Computed values

monoclinic ZrO2 (P21/c) with Al on 6.25% of its metal sites, 1.56% of its O sites vacant as charge compensation and an extra 1.56% vacant without it, zero stress, one Zr30Al2O62 special quasirandom structure (SQS)
functional: HSE06
remark: not checked against measurements
orientationally averaged static dielectric constant, clamped cell: 18.5
ε_∞ (mean): 4.56
minimum principal value of the static relative permittivity tensor at fixed strain: 15.8
intermediate principal static dielectric constant at constant strain: 18.9
ε_max^S (static, largest principal value): 20.8

Hf0.5Zr0.5O2 (polar orthorhombic, No. 29) doped with Gd and Ta on 3.12% and 3.12% of the cation sites respectively, zero stress, one Hf15Zr15GdTaO64 special quasirandom structure (SQS)
functional: r2SCAN+rVV10
orientationally averaged static dielectric constant, clamped cell: 23.3
ε_11^S (static, a = long axis): 20.4
b-axis static k value at fixed strain: 25.2
static dielectric constant parallel to the polarization axis c at constant strain: 24.2

polar orthorhombic (Pca21) Hf0.5Zr0.5O2 with Y on 12.5% of the cation sites and compensating vacancies on 3.12% of the O sites, (111) film, +2% biaxial strain, one Hf14Zr14Y4O62 SQS
functional: r2SCAN+rVV10
remark: not checked against measurements; the polar phase is strongly distorted; linear only in small fields
orientationally averaged static dielectric constant, clamped cell: 30.7
static dielectric constant normal to the film at fixed strain: 27.8
ε_11^S (static, a = long axis): 23.8
b-axis static k value at fixed strain: 28.2
static dielectric constant parallel to the polarization axis c at constant strain: 40.0

tetragonal HfO2 in P42/nmc with V at 12.5% of the cation sites and cation vacancies at 3.12% of the cation sites for charge neutrality, zero stress, one Hf27V4O64 special quasirandom structure (SQS)
functional: r2SCAN+rVV10
remark: this method missed its lab check; the tetragonal cell is distorted, and is tetragonal only on average
orientationally averaged static dielectric constant, clamped cell: 28.1
minimum principal value of the static relative permittivity tensor at fixed strain: 19.8
intermediate principal static dielectric constant at constant strain: 28.5
ε_max^S (static, largest principal value): 35.9

tetragonal P42/nmc phase of Hf0.5Zr0.5O2 with La (12.5% of cation sites) and Ce (6.25% of cation sites), charge-balanced by vacancies on 3.12% of the O sublattice, zero stress, one Hf13Zr13La4Ce2O62 special quasirandom structure (SQS)
functional: LDA
remark: the same calculation in r2SCAN+rVV10 missed its lab check; the tetragonal cell is distorted, and is tetragonal only on average
orientationally averaged static dielectric constant, clamped cell: 29.1
minimum principal value of the static relative permittivity tensor at fixed strain: 26.9
intermediate principal static dielectric constant at constant strain: 28.4
ε_max^S (static, largest principal value): 32.0

monoclinic (P21/c) HfO2 with Al on 6.25% of the cation sites, Ce on 3.12% of the cation sites and compensating vacancies on 1.56% of the O sites, stress-free, one quasi-random Hf29Al2CeO63 cell
functional: PBEsol
orientationally averaged static dielectric constant, clamped cell: 19.2
minimum principal value of the static relative permittivity tensor at fixed strain: 16.4
intermediate principal static dielectric constant at constant strain: 20.6
ε_max^S (static, largest principal value): 20.7

tetragonal (P42/nmc) HfO2 with Si on 3.12% of the cation sites and Ti on 3.12% of the cation sites, stress-free, one quasi-random Hf30SiTiO64 cell
functional: HSE06
remark: the same calculation in r2SCAN+rVV10 missed its lab check; the tetragonal cell is distorted, and is tetragonal only on average
orientationally averaged static dielectric constant, clamped cell: 34.6
minimum principal value of the static relative permittivity tensor at fixed strain: 19.3
intermediate principal static dielectric constant at constant strain: 40.7
ε_max^S (static, largest principal value): 43.9

monoclinic (P21/c) Hf0.5Zr0.5O2 with Ga on 18.8% of the cation sites and compensating vacancies on 4.69% of the O sites, stress-free, one quasi-random Hf13Zr13Ga6O61 cell
functional: r2SCAN+rVV10
remark: the cell is held, and may deform if free
orientationally averaged static dielectric constant, clamped cell: 20.4
minimum principal value of the static relative permittivity tensor at fixed strain: 17.7
intermediate principal static dielectric constant at constant strain: 18.6
ε_max^S (static, largest principal value): 24.9